DFT results

Crystal & Case & Functional & Remark & Out-of-plane electric field in the film (negative if it opposes the polarization) [MV/cm] \\
\hline
ferroelectric orthorhombic (Pca2_1) Hf$_{0.5}$Zr$_{0.5}$O$_2$(111) sandwiched between short-circuited Si-terminated CoSi$_2$(111) electrodes & ordered-alloy film of 6 cation layers, fluorite-structure CoSi$_2$ strained to the film lattice, monodomain with sharp interfaces, polarization relative to the cubic fluorite phase & RPBE on r2SCAN+rVV10 geometries & not checked against measurements & 0.2 \\
Pt(111)/w-Al$_{0.67}$Sc$_{0.33}$N(0001)/Pt(111) capacitor in short circuit & 8 cation planes thick, ordered alloy with zigzag chains of the rarer cation, fcc Pt strained to fit the film, abrupt single-domain model, with 2/3 N added for each outermost cation at its top interface, polarized toward the top interface & r2SCAN+rVV10 & not checked against measurements & 2.4 \\
short-circuited RhAl(001)/Al$_{0.67}$Sc$_{0.33}$N(0001)/RhAl(001) capacitor with a wurtzite film and Al-terminated electrodes & t = 8 cation layers, ordered zigzag chains of minority cations, RhAl (CsCl type) strained to film, monodomain, abrupt interfaces & r2SCAN+rVV10 & not checked against measurements; the electrode is strained by up to 5.3% & 6.4 \\
Ta(111)/w-AlN(0001)/Ta(111) capacitor in short circuit & 8 cation monolayers, single-domain state, abrupt contacts to body-centred cubic Ta strained onto the film & r2SCAN+rVV10 & not checked against measurements; an electrode reconstructed & 0.6 \\
a shorted capacitor of polar (Pca21) HfO2 (001) between W(110) electrodes & 8 cation planes thick, bcc W strained to fit the film, abrupt single-domain model, polarization counted from cubic fluorite & r2SCAN+rVV10 & not checked against measurements & 1.6 \\
short-circuited TaC(111)/Al$_{0.75}$Sc$_{0.25}$N(0001)/TaC(111) capacitor with a wurtzite film and C-terminated electrodes & single-domain film of 8 cation layers, zigzag-chain ordering of the minority cation, abrupt interfaces, rocksalt TaC coherently strained to the film & TASK on r2SCAN+rVV10 geometries & not checked against measurements & 4.8 \\
Pt(111)/w-AlN(0001)/Pt(111) capacitor in short circuit & single-domain film of 6 cation layers, abrupt interfaces, fcc-Pt coherently strained to the film & r2SCAN+rVV10 & not checked against measurements; the film is so thin that its interfaces distort its middle; an electrode reconstructed & 0.2 \\
orthorhombic (Pca2_1) Hf$_{0.5}$Zr$_{0.5}$O$_2$(001) ferroelectric capacitor with Ti-terminated TiN(111) electrodes at zero bias & ordered alloy slab spanning 8 cation planes, NaCl-structure TiN constrained to the film's in-plane lattice, one domain, abrupt interfaces, 1/2 extra nitrogen per outermost cation at the top interface, P referenced to cubic fluorite and pointing away from that interface & r2SCAN+rVV10 & not checked against measurements; the film became distorted at an interface & -3.6 \\
a shorted capacitor of polar (Pca21) Hf0.5Zr0.5O2 (001) between V(110) electrodes & 8 cation planes thick, ordered alloy, bcc V strained to fit the film, abrupt single-domain model, polarization counted from cubic fluorite & LDA on r2SCAN+rVV10 geometries & not checked against measurements & -2.3 \\
shorted FeCAP made of (001)-oriented Pca21 Hf$_{0.5}$Zr$_{0.5}$O$_2$ and Mo(110) electrodes & 8 cation planes thick, ordered alloy, bcc Mo strained to fit the film, abrupt single-domain model, polarization counted from cubic fluorite, with 1/2 O removed and 1/2 N added for each outermost cation at its top interface, polarized away from the top interface & TASK on r2SCAN+rVV10 geometries & not checked against measurements & -0.4 \\
Rh(110)/w-Al$_{0.67}$Sc$_{0.33}$N(0001)/Rh(110) capacitor in short circuit & monodomain ferroelectric 8 cation layers thick, fcc Rh strained to be commensurate with it, less abundant cation ordered into zigzag chains, sharp interfaces & r2SCAN+rVV10 & not checked against measurements; the electrode is strained by up to 5.0% & -5.5 \\
ferroelectric orthorhombic (Pca2_1) HfO$_2$(001) sandwiched between short-circuited Si-terminated CoSi$_2$(001) electrodes & single-domain film of 8 cation layers, abrupt interfaces, fluorite CoSi$_2$ coherently strained to the film, cubic fluorite as the polarization reference & LDA on r2SCAN+rVV10 geometries & not checked against measurements; the electrode is strained by up to 5.6% & -0.4 \\